Compound & Symmetry & Theory & DOS at EF [per eV per atom] \\
\hline
MgRuAl & I4mm & r²SCAN & 0.36 \\
GeHfS & No. 129 & r²SCAN & 0.13 \\
CuMnPd6 & No. 123 & r²SCAN & 0.93 \\
Mg2ScTi3S8 & R-3m & r²SCAN & 0.18 \\
Rh5SiTi & No. 123 & r²SCAN & 0.69 \\
AlCa6Ga & No. 139 & r²SCAN & 0.79 \\
Mo5Ta6Ti & No. 65 & r²SCAN & 0.91 \\
ScCuGa2 & Cmcm & r²SCAN & 0.43 \\
LaMg6Y5 & No. 65 & r²SCAN & 1.11 \\
CrMn4S8 & No. 166 & r²SCAN & 0.31 \\
Co5W & No. 189 & r²SCAN & 0.97 \\
PtRh5Se8 & No. 216 & r²SCAN & 0.64 \\
PdSe3U & No. 62 & r²SCAN & 0.072 \\
Ge2NSc2V2 & No. 139 & r²SCAN & 0.54 \\
VSi2 & I4/mmm & r²SCAN & 0.38 \\
K2S3U & No. 12 & r2SCAN+rVV10 & 0.14 \\
Eu3LaSi4 & No. 25 & r²SCAN & 0.59 \\
La5Ge4 & Pnma & r²SCAN & 0.29 \\
MgPt2Sc & No. 123 & r²SCAN & 0.32 \\
Au6Cu5Ti & No. 71 & r²SCAN & 0.40 \\
CeNiRu2B2 & Cmmm & r²SCAN & 0.57 \\
Cu2TiZn3 & No. 194 & r²SCAN & 0.42 \\
Ni2PtSi & No. 140 & r²SCAN & 0.27 \\
S3Se2Y6 & No. 166 & r²SCAN & 0.51 \\
N3RuSr2 & No. 15 & r²SCAN & 0.50 \\
CSnZr3 & No. 63 & r²SCAN & 0.48 \\
AuGaPd3 & No. 2 & r²SCAN & 0.39 \\
Cl7Cs3In2 & No. 139 & r2SCAN+rVV10 & 0.16 \\
AuIn2La6 & No. 189 & r²SCAN & 1.01 \\
Sn3Ta13 & No. 38 & r²SCAN & 0.71 \\
Sc2MgCu & P4/mmm & r²SCAN & 0.60 \\
Al5CoGd & No. 123 & r²SCAN & 0.24 \\